DFT results

| crystal | space group | theory | ΔE_f [eV atom⁻¹] |
|---|---|---|---|
| Cs2RbPb2Cl7 | I4/mmm | r2SCAN+rVV10 | -1.9 |